Compound  Case  Method  Remark  Work function change on adsorption [eV]  Highest harmonic wavenumber of the adsorbate [cm-1]
CH3C(CH3)NC(CH3)N adsorbed on Al/Ni-terminated NiAl(110) precovered with 12.8 Al per nm²  0.94 nm² cell  rev-vdW-DF2  -  -0.70  3081
C2 adsorbed on Al/Rh-terminated RhAl(110) precovered with 15.8 Al per nm²  1.01 nm² cell  rev-vdW-DF2  the surface itself rearranges  0.06  1600
Al(C2H5)3 on Al-terminated Al3Ti(110) with 5.0 preadsorbed C2H5 per nm²  simulation cell of 1.4 nm² in the surface plane  rev-vdW-DF2  it may split as it lands  0.15  2990